Crystal & Symmetry & Case & Method & Mean distance from B to 3 C neighbours (for the defect's B) [Å] \\
\hline
4H-silicon carbide & No. 186 & B–vacancy complex (B$_{Si}$–V$_{C}$), 4H polytype, charge state +1, C_3v symmetry & PBEsol at r2SCAN's lattice & 1.631 \\